| crystal | symmetry | theory | result |
|---|---|---|---|
| Sc-Ni-Ga compound ScNi4Ga8 | I4/mmm | r2SCAN | electrons per atom (filled shells, Sc 3d) 2.0; band centre from the Fermi level (filled shells, Sc 3d) -2.25 eV; electrons per atom (filled shells, Ni 3d) 8.9; band centre from the Fermi level (filled shells, Ni 3d) -2.30 eV; electrons per atom (filled shells, Ga 4s) 1.0; band centre from the Fermi level (filled shells, Ga 4s) -7.35 eV |
| nickel iridium germanide NiIr3Ge4 | Pm | r2SCAN | electrons per atom (filled shells, Ni 3d) 8.9; band centre from the Fermi level (filled shells, Ni 3d) -1.95 eV; electrons per atom (filled shells, Ir 5d) 8.1; band centre from the Fermi level (filled shells, Ir 5d) -3.04 eV; electrons per atom (filled shells, Ge 4s) 1.4; band centre from the Fermi level (filled shells, Ge 4s) -9.20 eV |
| HCl | Cmc21 | r2SCAN+rVV10 | electrons per atom (filled shells, H 1s) 0.4; band centre from the valence band top (filled shells, H 1s) -4.70 eV; electrons per atom (filled shells, Cl 3p) 5.3; band centre from the valence band top (filled shells, Cl 3p) -1.66 eV |
| Mg3AgIn12 | P4/mmm | r2SCAN | electrons per atom (filled shells, Ag 4d) 9.8; band centre from the Fermi level (filled shells, Ag 4d) -4.93 eV; electrons per atom (filled shells, In 5s) 1.3; band centre from the Fermi level (filled shells, In 5s) -4.91 eV; electrons per atom (filled shells, In 5p) 2.1; band centre from the Fermi level (filled shells, In 5p) -3.49 eV |
| cesium silver titanium telluride CsAgTiTe3 | P21/m | r2SCAN+rVV10 | electrons per atom (filled shells, Cs 5p) 6.0; band centre from the valence band top (filled shells, Cs 5p) -9.27 eV; electrons per atom (filled shells, Ag 4d) 9.9; band centre from the valence band top (filled shells, Ag 4d) -4.78 eV; electrons per atom (filled shells, Ti 3d) 2.7; band centre from the valence band top (filled shells, Ti 3d) -2.36 eV |
| strontium calcium fluoride SrCa2F | Fd-3m | r2SCAN+rVV10 | electrons per atom (filled shells, F 2p) 5.8; band centre from the Fermi level (filled shells, F 2p) -8.59 eV |
| tin tantalum telluride SnTa3Te6 | P63/mcm | r2SCAN+rVV10 | electrons per atom (filled shells, Sn 5s) 1.9; band centre from the Fermi level (filled shells, Sn 5s) -6.40 eV; electrons per atom (filled shells, Sn 5p) 1.9; electrons per atom (filled shells, Ta 5d) 4.2; band centre from the Fermi level (filled shells, Ta 5d) -2.29 eV; electrons per atom (filled shells, Te 5s) 1.7 |
| trirutile Ta2CoO6 | - | r2SCAN+U | electrons per atom (filled shells, Co 3d) 7.1; band centre from the valence band top (filled shells, Co 3d) -2.33 eV; electrons per atom (filled shells, Ta 5d) 2.3; band centre from the valence band top (filled shells, Ta 5d) -4.38 eV; electrons per atom (filled shells, O 2p) 5.0; band centre from the valence band top (filled shells, O 2p) -3.05 eV |
| La-Pd-Cu compound La2Pd5Cu5 | Pmmm | r2SCAN | electrons per atom (filled shells, Cu 3d) 9.7; band centre from the Fermi level (filled shells, Cu 3d) -2.88 eV |
| HfPd4Al5 | P4/mmm | r2SCAN | electrons per atom (filled shells, Hf 5d) 3.2; band centre from the Fermi level (filled shells, Hf 5d) -1.90 eV; electrons per atom (filled shells, Pd 4d) 9.4; band centre from the Fermi level (filled shells, Pd 4d) -4.11 eV; electrons per atom (filled shells, Al 3p) 2.2; band centre from the Fermi level (filled shells, Al 3p) -4.02 eV |
| FeSr2As2O6 | C2/m | r2SCAN+U | electrons per atom (filled shells, Fe 3d) 6.2; band centre from the valence band top (filled shells, Fe 3d) -3.16 eV; electrons per atom (filled shells, As 4s) 1.2; band centre from the valence band top (filled shells, As 4s) -7.94 eV; electrons per atom (filled shells, As 4p) 1.8; band centre from the valence band top (filled shells, As 4p) -4.58 eV |
| Zr2TiNbO | P4/mmm | r2SCAN | electrons per atom (filled shells, Zr 4d) 3.0; band centre from the Fermi level (filled shells, Zr 4d) -1.75 eV; electrons per atom (filled shells, Ti 3d) 2.7; band centre from the Fermi level (filled shells, Ti 3d) -1.78 eV; electrons per atom (filled shells, Nb 4d) 4.3; band centre from the Fermi level (filled shells, Nb 4d) -1.40 eV |
| sodium dysprosium holmium sulfide Na3Dy2HoS6 | C2/m | r2SCAN | electrons per atom (filled shells, Dy 5d) 1.8; electrons per atom (filled shells, Ho 5d) 1.8; electrons per atom (filled shells, S 3p) 4.9; band centre from the valence band top (filled shells, S 3p) -1.56 eV |
| Mg-Pd-Zn compound Mg2PdZn3 | R-3m | r2SCAN | electrons per atom (filled shells, Pd 4d) 9.6; band centre from the Fermi level (filled shells, Pd 4d) -3.45 eV; electrons per atom (filled shells, Zn 3d) 10; band centre from the Fermi level (filled shells, Zn 3d) -7.66 eV |
| Ti-Ni-Zn-Al compound TiNi2ZnAl4 | I4/mmm | r2SCAN | electrons per atom (filled shells, Ti 3d) 3.3; band centre from the Fermi level (filled shells, Ti 3d) -1.38 eV; electrons per atom (filled shells, Ni 3d) 8.9; band centre from the Fermi level (filled shells, Ni 3d) -2.43 eV; electrons per atom (filled shells, Zn 3d) 9.9; band centre from the Fermi level (filled shells, Zn 3d) -7.46 eV |
| Mg4MnN4 | P-1 | r2SCAN | electrons per atom (filled shells, Mn 3d) 5.1; band centre from the valence band top (filled shells, Mn 3d) -3.89 eV; electrons per atom (filled shells, N 2p) 4.8; band centre from the valence band top (filled shells, N 2p) -3.69 eV |